Simulation summary

We ran HSE06 on ZrO2 (P42/nmc) and found that its formation energy is -3.57 eV/atom. Experimentally, ZrO2 (baddeleyite, P21/c) has a formation enthalpy of -1100.6 kJ/mol.

We ran PBE on hexagonal HfRu2Be3 (P6/mmm) and found that its formation energy is -0.27 eV/atom.

We ran r²SCAN+U on monoclinic Sr2CoIrO6 (C2/m) and found that its formation energy is -2.00 eV/atom.

When tetragonal Li3SbO4 (I4/mmm) is calculated with r2SCAN, the formation energy is -1.97 eV/atom.

When tetragonal Cs2CdMn2S4 (P42/nnm) is calculated with r²SCAN+rVV10, the formation energy is -1.17 eV/atom.

When monoclinic NaCuRu2O6 (C2/m) is calculated with r²SCAN+rVV10, the formation energy is -1.14 eV/atom.

When 2H-BaMnO3 (P63/mmc) is calculated with PBE, the formation energy is -2.31 eV/atom.

We ran r²SCAN+rVV10 on Li2CaTa2O7 (I4/mmm) and found that its formation energy is -3.05 eV/atom.

When tetragonal ordered InSb0.5As0.5 (I-42d) is calculated with HSE06+D3, the formation energy is -0.20 eV/atom.

We ran r2SCAN on monoclinic BaLaCuGaO5 (Cc) and found that its formation energy is -2.50 eV/atom.

When cubic Cs2RuCl6 (Fm-3m) is calculated with r²SCAN+rVV10, the formation energy is -1.62 eV/atom.

We ran r²SCAN+U on rhombohedral Fe3V5O12 (R3) and found that its formation energy is -2.22 eV/atom.